Simulation summary

Zr₇As₄ (C2/m), r2SCAN-optimized geometry with lattice parameters b < c < a by r2SCAN + Boltzmann transport with a constant mean free path (remark: this method missed its lab check; the bands' parts of the mean Hall coefficient nearly cancel, so unequal scattering could change even its sign; so anisotropic that a polycrystal's value can lie far from the mean) -> Hall carrier concentration nH at 295 K (from the magnitude of the mean RH) 4.30 ×10²² cm⁻³, Hall-effect mobility at 295 K per nm of carrier mean free path 0.509 cm2/V·s